Calculations on Ag<sub>3</sub>Cl<sub>7</sub>Sn [#8] with r2SCAN+rVV10 yield an E<sub>form</sub> of -0.87 eV atom⁻¹.